| Crystal | Space group | Functional | Result |
|---|---|---|---|
| Zr6O2N | Pnnm, orthorhombic | r²SCAN | interband ε2 (3 eV) 13; interband ε2 (5 eV) 8.5 |
| CsY(SO4)2 | P-3 | HSE | calculated least direct gap 7.64 eV; calculated band gap with spin-orbit coupling 7.60 eV |